First-principles data

crystal	space group	method	electron effective mass m* [m_0]
RbSnCl3 (rubidium tin trichloride)	P21/m, #11	PBEsol	3.11